DFT results

Sr2Pt2Sn in #15 / r2SCAN meta-GGA / mean net atomic charge of Sr from Bader analysis 1.36 e / mean net atomic charge of Pt from Bader analysis -1.30 e / mean net atomic charge of Sn from Bader analysis -0.12 e